First-principles data

InGaZnO<sub>4</sub> (amorphous), Zn atom (neighbours O at 1.85, 1.93, 2.02 and 2.07 Å; nearest metal Ga at 2.93 Å), non-defective cell, melt-quench realization 4
functional: r²SCAN ΔSCF
remark: not checked against measurements; a learned potential made the glass
core-level Zn 2p binding-energy shift (relative to its element's mean in the defect-free film): -0.10 eV